F/Si(100)-(2×1) with F-Si-Si-F dimers, etch step F2(g) → F (on a further Si) + F (on a further Si and its neighbour Si), with the surface's Si-Si parted (the first reaction of F2 near the C-Si dimer bond of (*Si)2(*SiF)CF; C in place of the reacting Si atom), 1.18 nm² slab model by transition-state theory on HSE06-D3(BJ)//r²SCAN+rVV10 (remark: r2SCAN+rVV10 missed its lab check on barriers; another bond may react more easily) => base-10 logarithm of the reaction rate in s⁻¹ per unoccupied site, starting from the gaseous reactant at 1 Torr and 25 °C 2.3, base-10 logarithm of the reaction rate in s⁻¹ per unoccupied site, starting from the gaseous reactant at 1 Torr and 250 °C 2.7, base-10 logarithm of the reaction rate in s⁻¹ per unoccupied site, starting from the gaseous reactant at 1 Torr and 600 °C 3.1
amorphous SiO2 with 4.1 OH per nm², etch step (*O)3Si(OH) + HCl(g) → (*O)3SiCl + H2O(g) (HCl replacing OH), at a site where one Si atom starts bonded to O at 1.60, O at 1.63, O at 1.64, O at 1.64 Å, 1.45 nm² cell by transition-state theory on r²SCAN+rVV10 (remark: this method missed its lab check on barriers; one patch of a glass that a learned potential made; one site of one small amorphous model; the surface is metastable, as it has a lower form) => log10 of the rate per vacant site in s⁻¹ for barrier crossing from the gas phase, 1 Torr and 25 °C -11.6, log10 of the rate per vacant site in s⁻¹ for barrier crossing from the gas phase, 1 Torr and 250 °C -5.7, log10 of the rate per vacant site in s⁻¹ for barrier crossing from the gas phase, 1 Torr and 600 °C -2.5, log10 k_ads→TS (s⁻¹) at 25 °C, adsorbed state as reactant -7.7, log10 k_ads→TS (s⁻¹) at 250 °C, adsorbed state as reactant 0.7, log10 k_ads→TS (s⁻¹) at 600 °C, adsorbed state as reactant 5.2
Si0.5Ge0.5(100)-(2×1) with one Cl per dimer atom, etch step Cl2(g) → Cl (held as an anion, near the surface but with no covalent bond to it) + Cl (on the site's own Ge and its neighbour Si), with the surface's Ge-Si (the named bond) parted (the first reaction of Cl2 near the Ge-Si dimer bond of (*Si)2(*SiCl)GeCl), Si site, starting bonds (Å): Cl 2.04, Ge 2.38, Ge 2.39, Ge 2.46, cell 1.22 nm² by transition-state theory on HSE06-D3(BJ)//r²SCAN+rVV10 with a ωB97M-V cluster correction (remark: r2SCAN+rVV10 missed its lab check on barriers; another bond may react more easily; one random arrangement of the alloy) => log10 of the rate per vacant site in s⁻¹ for barrier crossing from the gas phase, 1 Torr and 25 °C -10.5, log10 of the rate per vacant site in s⁻¹ for barrier crossing from the gas phase, 1 Torr and 250 °C -4.9, log10 of the rate per vacant site in s⁻¹ for barrier crossing from the gas phase, 1 Torr and 600 °C -1.8, log10 k_ads→TS (s⁻¹) at 25 °C, adsorbed state as reactant -3.4, log10 k_ads→TS (s⁻¹) at 250 °C, adsorbed state as reactant 3.1